DFT results

r2SCAN ΔSCF on r2SCAN+rVV10 geometries gives a surface O atom (bonded to H and Si, and to Si of the adsorbate; 3.3 Å below the adsorbate-free surface's top heavy atom) beside intact adsorbed SiH2 on (101)-oriented α-cristobalite SiO₂ with surface concentrations of 2.4 × 10¹⁴ OSi(CH3)3/cm² and 2.4 × 10¹⁴ OH/cm² (adsorbed at an areal density of 0.61/nm²) (remark: its lab check passed, but had no case like this; one of several forms of this termination; at best metastable, as a reacted form is lower) a BE(O 1s) relative to E_vac of the surface prior to adsorption (single-line experimental calibration) of 539.24 eV, an O 1s binding energy shift relative to the substrate peak of 1.97 eV, an O 1s XPS shift due to initial-state effects, measured from the substrate's own peak of 1.88 eV and a final-state (screening) contribution to the O 1s binding energy shift from the substrate line of 0.09 eV.

HSE06 ΔSCF on r2SCAN+rVV10 geometries gives an O atom (in C12H10Co2O6; bonded to C, and to Hf of the surface; O-C 1.17 Å, O-surface Hf 2.55 Å; one of 2 alike) of reacted dicobalt hexacarbonyl tert-butylacetylene (rearranged) on bare m-HfO₂(1̄11) surface (adsorbed at an areal density of 0.76/nm²) (remark: its lab check passed, but had no case like this; other products may be lower; less sure, as electrons probably drifted into a level that the hole pulls down) a BE(O 1s) relative to E_vac of the surface prior to adsorption (single-line experimental calibration) of 538.82 eV and an O 1s binding energy shift relative to the substrate peak of 3.34 eV.